hexagonal lanthanum oxide, Zn substitutional on La ($\mathrm{Zn_{La}}$), charge +2, spin 3/2, about C3v symmetry, nucleus: La with 7 O at 2.32 to 2.78 Å, 5.33 Å from the atom with the most spin, mean of 3 alike by r2SCAN on HSE06 geometries (remark: a lower, rearranged state exists; the ground state is unsure; the isotropic part lacks core polarization) -> isotropic ¹³⁹La hyperfine coupling a 1.65 MHz, axial ¹³⁹La hyperfine coupling b (A∥ = a + 2b) 0.84 MHz